Relaxed structures from a DFT study of a Si dangling bond (backed by two Si and one Ge) near the interface of SiO2 on Si0.5Ge0.5(001) strained to Si

They can include metastable forms and reference structures, such as a clean host or a free molecule. Learned potentials proposed many of the starting structures, and made any amorphous part.

A reaction's end (Ge44H7O69Si89, charge +1), relaxed in HSE06:
209
Lattice="10.8886 0 0 0 10.8886 0 0.5626 0.159 30.5215" pbc="T T T"
O 2.849 8.169 0.138
O 8.368 2.688 0.267
Si 4.413 4.159 0.608
Si 1.686 7.079 0.578
Si 3.848 9.378 0.62
Si 1.302 1.262 0.699
Si 7.774 7.264 0.659
Si 9.206 9.166 0.746
Si 7.277 1.556 0.753
H 6.24 7.604 0.836
Si 9.443 3.786 0.859
Si 2.795 5.384 1.847
Si 2.764 0.023 2.025
Ge 5.711 2.8 2.041
Ge 0.156 8.221 1.981
Si 8.338 5.471 2.079
Si 8.291 10.844 2.106
Ge 0.099 2.633 2.183
Ge 5.401 8.365 2.158
Ge 4.225 1.384 3.362
Si 1.548 4.069 3.395
Ge 4.139 6.691 3.377
Si 6.994 4.139 3.499
Ge 9.749 6.785 3.466
Si 1.487 9.552 3.451
Si 6.965 9.554 3.508
Ge 9.627 1.265 3.577
Si 2.894 2.754 4.798
Si 2.854 8.177 4.782
Si 8.335 8.164 4.83
Si 8.319 2.758 4.869
Ge 0.199 5.374 4.871
Ge 5.558 5.413 4.878
Ge 5.534 10.881 4.867
Ge 0.143 10.803 4.95
Ge 1.553 1.378 6.238
Ge 6.976 6.817 6.249
Si 4.163 9.499 6.232
Ge 6.968 1.379 6.258
Si 4.185 4.063 6.265
Si 9.668 4.057 6.268
Ge 1.566 6.8 6.252
Si 9.617 9.48 6.3
Si 8.308 5.394 7.631
Si 2.846 10.846 7.635
Ge 0.16 2.734 7.679
Ge 5.584 2.754 7.671
Si 2.875 5.41 7.669
Ge 0.147 8.159 7.668
Ge 5.578 8.207 7.654
Si 8.291 10.857 7.662
Ge 4.18 1.345 9.032
Ge 9.636 1.341 9.08
Si 1.546 4.073 9.07
Si 6.99 4.083 9.066
Ge 4.208 6.799 9.08
Ge 9.646 6.754 9.05
Si 1.518 9.521 9.056
Si 6.95 9.544 9.069
Si 8.298 8.163 10.405
Si 2.886 2.738 10.455
Si 8.306 2.748 10.482
Ge 5.612 5.407 10.481
Ge 11.035 5.375 10.469
Si 2.855 8.204 10.463
Ge 11.03 10.835 10.484
Ge 5.554 10.885 10.463
Si 9.597 9.473 11.821
Ge 1.564 1.35 11.863
Ge 6.914 1.4 11.888
Si 4.222 4.064 11.87
Si 9.66 4.059 11.892
Ge 1.541 6.777 11.857
Ge 7.008 6.809 11.879
Si 4.167 9.566 11.866
Ge 10.956 8.114 13.217
Ge 5.582 8.238 13.204
Si 8.22 10.794 13.174
Ge 11.068 2.721 13.267
Si 2.915 5.407 13.255
Si 8.342 5.409 13.291
Si 2.866 10.882 13.329
Ge 5.557 2.79 13.381
Ge 9.604 1.239 14.501
Si 1.593 4.071 14.646
Ge 4.267 6.843 14.629
Si 1.46 9.44 14.561
Si 7.018 4.146 14.744
Si 6.913 9.534 14.671
Ge 4.17 1.387 14.83
Ge 9.637 6.775 14.764
Si 10.934 10.716 15.862
Si 8.372 2.652 15.954
Si 2.803 8.161 15.967
Ge 11.131 5.379 16.079
Ge 5.82 5.709 16.122
Si 8.255 8.229 16.078
Si 3.015 2.991 16.215
Ge 5.618 10.877 16.178
O 1.075 0.879 16.575
Si 10.077 3.604 17.226
Si 7.318 1.162 17.414
Si 4.231 4.593 17.352
Si 1.831 6.571 17.388
Si 3.978 9.593 17.36
Si 9.433 9.745 17.358
Si 0.799 2.001 17.711
O 2.29 2.653 17.697
Ge 6.944 7.178 17.78
O 3.069 5.627 17.895
O 8.413 10.924 17.895
H 3.061 10.549 18.036
O 5.023 3.964 18.623
H 9.638 4.01 18.572
O 6.816 2.011 18.71
O 1.107 7.197 18.699
O 9.995 8.942 18.671
Si 5.336 8.552 18.897
O 11.212 1.22 19.04
Si 6.328 3.4 19.38
O 7.55 4.473 19.417
Si 10.642 7.663 19.435
O 9.602 6.409 19.469
Si 8.024 6.019 19.655
O 5.929 9.849 19.728
O 4.765 7.527 20.048
Si 10.934 1.246 20.627
O 5.852 3.104 20.877
O 11.059 8.149 20.916
O 9.348 1.187 20.997
O 0.682 2.615 21.163
O 7.755 6.322 21.238
Si 5.649 10.407 21.227
O 0.717 10.787 21.237
O 4.66 0.788 21.296
O 3.268 2.969 21.529
Si 4.725 2.342 21.739
Si 4.58 7.673 21.654
O 7.056 10.886 21.829
O 1.605 4.973 21.902
Si 10.951 9.448 21.87
O 3.058 7.272 22.009
Si 8.607 0.252 22.104
Si 1.789 3.354 22.063
O 4.948 9.201 22.058
O 9.373 9.719 22.128
O 5.543 6.684 22.482
Si 7.037 6.116 22.678
Si 2.339 6.079 22.823
O 7.003 4.561 23.148
O 5.231 2.529 23.268
O 0.802 9.169 23.269
O 8.739 0.955 23.545
O 1.511 2.839 23.566
O 3.476 5.251 23.623
O 1.345 6.698 23.928
O 7.742 6.97 23.862
Si 6.22 3.503 24.098
H 1.973 3.242 24.304
Si 0.684 8.075 24.441
O 10.042 7.774 24.773
O 7.223 2.568 24.95
Si 8.105 1.215 24.992
Si 3.936 5.123 25.15
O 5.347 4.356 25.166
Si 8.608 7.232 25.196
O 7.208 10.818 25.447
O 2.764 4.228 25.833
O 4.071 6.575 25.828
O 1.392 8.63 25.767
O 9.344 1.448 26.006
O 8.757 5.827 26.008
O 7.967 8.368 26.171
O 5.455 8.837 26.211
H 2.856 10.614 26.346
Si 6.899 9.558 26.418
O 0.791 2.683 26.657
Si 4.564 7.669 26.907
Si 2.173 9.447 26.911
Si 10.183 2.241 27.119
Si 2.061 3.562 27.116
O 9.394 3.618 27.477
Si 9.002 5.193 27.469
O 3.274 8.413 27.546
O 3.155 2.621 27.841
O 5.333 4.155 27.921
O 6.921 10.162 27.936
O 5.427 6.844 28.02
O 1.125 9.966 28.04
O 1.643 4.743 28.128
O 10.215 6.031 28.181
O 5.401 1.454 28.277
O 7.635 5.371 28.313
O 10.373 1.195 28.354
Si 4.601 2.834 28.516
Si 6.052 5.459 28.576
Si 6.186 0.234 29
Si 11.055 10.783 29.042
Si 0.598 5.533 29.055
O 9.953 9.768 29.685
O 1.415 6.729 29.779
H 8.18 7.095 29.75
O 5.141 10.217 29.861
O 7.272 0.916 29.977
O 4.444 3.156 30.1
O 10.9 4.523 30.16
O 5.796 5.4 30.191
H 2.486 2.317 30.251
O 0.977 0.352 30.363

A reaction's end (Ge44H7O69Si89, charge +1), relaxed in HSE06:
209
Lattice="10.8886 0 0 0 10.8886 0 0.5626 0.159 30.5215" pbc="T T T"
O 2.902 8.136 0.144
O 8.394 2.656 0.248
Si 4.419 4.161 0.615
Si 1.727 7.062 0.584
Si 3.946 9.312 0.627
Si 1.335 1.186 0.687
Si 7.296 1.534 0.751
Si 9.493 3.735 0.823
Si 9.243 9.165 0.775
Si 7.629 7.401 1.091
Si 2.827 5.39 1.871
Ge 5.722 2.785 2.029
Si 8.346 5.393 2.042
Ge 0.195 8.218 1.975
Ge 5.599 8.242 2.013
Si 2.818 10.85 2.011
Si 8.292 10.836 2.131
Ge 0.151 2.603 2.163
Ge 4.2 6.74 3.342
Ge 4.212 1.391 3.351
Si 1.545 4.084 3.386
Ge 9.704 6.822 3.428
Si 6.999 4.119 3.501
Si 1.512 9.546 3.457
Si 6.9 9.581 3.516
Ge 9.646 1.27 3.566
Si 2.888 2.769 4.79
Ge 0.168 5.386 4.845
Si 2.885 8.169 4.767
Si 8.304 8.207 4.819
Ge 5.52 0.026 4.882
Si 8.33 2.75 4.867
Ge 5.563 5.424 4.856
Ge 0.156 10.805 4.941
Ge 1.559 1.384 6.231
Si 4.193 4.074 6.249
Ge 1.563 6.811 6.22
Ge 6.98 6.822 6.237
Si 4.162 9.508 6.231
Ge 6.968 1.389 6.262
Si 9.662 4.065 6.262
Si 9.622 9.487 6.289
Si 2.867 5.415 7.646
Si 8.308 5.406 7.627
Ge 5.582 8.214 7.644
Si 2.847 10.852 7.634
Ge 0.165 2.744 7.668
Ge 5.59 2.772 7.667
Ge 0.154 8.166 7.653
Si 8.293 10.861 7.655
Ge 4.186 1.355 9.023
Ge 9.653 6.764 9.04
Ge 9.635 1.353 9.069
Si 1.55 4.081 9.061
Si 6.989 4.098 9.064
Ge 4.201 6.809 9.062
Si 1.516 9.531 9.05
Si 6.954 9.548 9.063
Si 2.89 2.745 10.447
Si 8.303 8.17 10.398
Si 8.306 2.758 10.475
Ge 5.605 5.421 10.472
Ge 11.039 5.384 10.46
Si 2.855 8.213 10.454
Ge 11.028 10.845 10.476
Ge 5.558 10.893 10.455
Si 9.598 9.483 11.815
Ge 1.565 1.359 11.854
Ge 6.917 1.408 11.881
Si 4.223 4.073 11.864
Si 9.663 4.068 11.883
Ge 1.544 6.784 11.85
Ge 7.008 6.818 11.87
Si 4.169 9.574 11.856
Ge 10.96 8.123 13.21
Ge 5.584 8.248 13.197
Si 8.222 10.803 13.169
Ge 11.07 2.73 13.259
Si 2.917 5.415 13.25
Si 8.343 5.417 13.282
Si 2.868 10.889 13.321
Ge 5.559 2.798 13.374
Ge 9.607 1.248 14.495
Si 1.595 4.078 14.641
Ge 4.27 6.852 14.622
Si 1.464 9.448 14.556
Si 7.021 4.153 14.736
Si 6.914 9.542 14.665
Ge 4.171 1.395 14.823
Ge 9.639 6.783 14.755
Si 8.375 2.661 15.948
Si 10.936 10.723 15.856
Si 2.807 8.17 15.964
Ge 11.133 5.387 16.073
Ge 5.822 5.717 16.116
Si 8.258 8.237 16.071
Si 3.016 2.998 16.21
Ge 5.619 10.886 16.173
O 1.076 0.884 16.574
Si 10.079 3.612 17.221
Si 4.233 4.601 17.345
Si 7.321 1.17 17.407
Si 1.833 6.578 17.382
Si 3.983 9.6 17.359
Si 9.435 9.752 17.352
Si 0.8 2.007 17.708
O 2.291 2.659 17.693
Ge 6.949 7.184 17.774
O 3.071 5.635 17.891
O 8.416 10.932 17.889
H 3.066 10.555 18.038
O 5.026 3.971 18.617
H 9.64 4.018 18.567
O 6.82 2.019 18.705
O 1.11 7.204 18.695
O 9.998 8.95 18.665
Si 5.346 8.56 18.894
O 11.212 1.226 19.039
Si 6.33 3.407 19.373
O 7.552 4.48 19.415
Si 10.644 7.671 19.429
O 9.605 6.417 19.468
Si 8.027 6.026 19.652
O 5.941 9.855 19.727
O 4.779 7.534 20.048
Si 10.932 1.255 20.624
O 5.853 3.111 20.871
O 11.061 8.158 20.912
O 9.346 1.198 20.998
O 0.679 2.625 21.16
O 7.76 6.324 21.239
Si 5.652 10.419 21.222
O 0.713 10.796 21.24
O 4.658 0.796 21.281
O 3.267 2.979 21.513
Si 4.723 2.349 21.727
Si 4.589 7.684 21.652
O 7.053 10.906 21.835
O 1.608 4.982 21.899
Si 10.945 9.454 21.866
O 3.066 7.281 22.002
Si 8.607 0.261 22.103
Si 1.791 3.362 22.055
O 4.951 9.213 22.056
O 9.365 9.723 22.117
O 5.554 6.702 22.488
Si 7.042 6.117 22.677
Si 2.346 6.088 22.815
O 6.997 4.562 23.143
O 5.222 2.532 23.258
O 0.785 9.173 23.271
O 8.751 0.954 23.55
O 1.521 2.841 23.557
O 3.487 5.262 23.612
O 1.357 6.707 23.925
O 7.757 6.955 23.869
Si 6.214 3.501 24.09
H 1.981 3.248 24.295
Si 0.688 8.078 24.443
O 10.054 7.758 24.797
O 7.216 2.563 24.94
Si 8.105 1.216 24.991
Si 3.934 5.118 25.14
O 5.344 4.35 25.163
Si 8.614 7.222 25.207
O 7.209 10.813 25.438
O 2.755 4.214 25.802
O 4.067 6.562 25.838
O 1.404 8.642 25.761
O 9.331 1.462 26.019
O 8.755 5.823 26.036
O 7.967 8.362 26.173
O 5.454 8.83 26.209
Si 6.898 9.555 26.409
H 2.845 10.626 26.399
O 0.786 2.678 26.682
Si 4.563 7.662 26.907
Si 2.167 9.44 26.93
Si 10.175 2.235 27.141
Si 2.063 3.566 27.103
O 9.393 3.62 27.509
Si 9.013 5.198 27.499
O 3.274 8.403 27.552
O 3.171 2.642 27.826
O 5.38 4.141 27.92
O 6.93 10.158 27.927
O 5.441 6.841 28.017
O 1.655 4.774 28.086
O 1.099 9.926 28.058
O 10.219 6.045 28.213
O 5.404 1.453 28.284
O 10.36 1.167 28.36
O 7.661 5.418 28.37
Si 4.611 2.837 28.517
Si 6.061 5.455 28.584
Si 6.192 0.229 28.996
Si 0.623 5.534 29.052
Si 11.025 10.747 29.054
H 8.021 7.324 29.67
O 9.915 9.725 29.694
O 1.444 6.715 29.789
O 5.151 10.201 29.84
H 7.369 7.703 29.875
O 7.285 0.902 29.97
O 4.43 3.178 30.092
O 10.944 4.48 30.126
H 2.506 2.201 30.194
O 5.797 5.408 30.194
O 0.931 0.305 30.39
